Simulation summary

Formula  Space group  System  Functional  ω_log [meV]
β-Sn  I41/amd  mu star: 0.09  PBEsol  7.7